Hf3V2Ge3 (No. 193), molybdenum incorporated on the hafnium sublattice, 1-in-12 replacement by DFT (r2SCAN) → electronic density of states near the Fermi level (within about 0.4 eV) 0.576 states/eV per atom
Ba5V5O14 (No. 164), tantalum incorporated on the vanadium sublattice (site 2 of 3), 1-in-5 replacement by AM05 → electronic density of states near the Fermi level (within about 0.4 eV) 0.366 states/eV per atom, spin polarization around the Fermi energy 58.02 %, total spin moment per cell 5.047 Bohr magnetons, largest on-site spin moment 1.509 Bohr magnetons
W2TiMoTe8 (No. 1), aluminum incorporated on the molybdenum sublattice, 1-in-4 replacement by hybrid DFT (HSE06) → electronic density of states near the Fermi level (within about 0.4 eV) 0.274 states/eV per atom
TiMoSe2Te2 (No. 12) by vdW-DF2 → electronic density of states near the Fermi level (within about 0.4 eV) 0.738 states/eV per atom
NbMo3S3Se5 (Cm) by rVV10 → electronic density of states near the Fermi level (within about 0.4 eV) 0.366 states/eV per atom
La2RuRhGe4 (No. 6) by DFT-PBEsol → electronic density of states near the Fermi level (within about 0.4 eV) 0.418 states/eV per atom
LaCuO3 (No. 167), tantalum incorporated on the copper sublattice, 1-in-8 replacement by DFT-PBEsol → electronic density of states near the Fermi level (within about 0.4 eV) 0.270 states/eV per atom
FeSi2 (P4/mmm) by DFT-PBEsol → electronic density of states near the Fermi level (within about 0.4 eV) 0.414 states/eV per atom
SrPdSn3 (No. 107), barium incorporated on the strontium sublattice, 1-in-5 replacement by r²SCAN+SOC → electronic density of states near the Fermi level (within about 0.4 eV) 0.308 states/eV per atom
MgMn2Rh3 (No. 123), neutral antisite rhodium on the manganese sublattice, 24 atoms/cell by hybrid DFT (HSE06) → electronic density of states near the Fermi level (within about 0.4 eV) 0.482 states/eV per atom, spin polarization around the Fermi energy 13.42 %, largest on-site spin moment 4.220 Bohr magnetons
Ti2ZnN MAX phase by DFT (LDA) → electronic density of states near the Fermi level (within about 0.4 eV) 0.562 states/eV per atom
TaPtSSe3 (No. 156), antimony incorporated on the selenium sublattice (site 3 of 3), 1-in-12 replacement by r²SCAN+rVV10 → electronic density of states near the Fermi level (within about 0.4 eV) 0.446 states/eV per atom
Pd5Cd (No. 123) by DFT (r2SCAN) → electronic density of states near the Fermi level (within about 0.4 eV) 1.166 states/eV per atom
Sn2Ge9Si5 (No. 8), gallium incorporated on the germanium sublattice (site 2 of 9), 1-in-27 replacement by DFT (r2SCAN) → electronic density of states near the Fermi level (within about 0.4 eV) 0.064 states/eV per atom
ZrTiNb2Mn8 (No. 156) by DFT (r2SCAN) (remark: doubtful: the cells may be in different spin or electronic states, so their differences needn't come from the stated change) → electronic density of states near the Fermi level (within about 0.4 eV) 1.342 states/eV per atom, Hill-averaged shear modulus G_H 44.17 GPa, E_Hill 124.9 GPa, ΔE_mix vs. P-3m1 ZrNbMn4 and P-3m1 TiNbMn4 109.9 meV atom⁻¹
Sc3Pt2Al (No. 12), gallium incorporated on the aluminum sublattice, 1-in-6 replacement by SG4 → electronic density of states near the Fermi level (within about 0.4 eV) 0.626 states/eV per atom